Compound	Symmetry	Case	Functional	Electron affinity χ [eV]
Na$_{2}$CdSiSe$_{4}$ (001) surface	No. 121	9.9 Å film	LDA	5.68